Crystal, Space group, Case, Theory, Volume per atom [A^3/atom]
Lu3ScGe4, No. 8, -2% biaxial strain parallel to (010), r²SCAN, 20
germanium diselenide, No. 122, at a pressure of 2 GPa, HSE, 26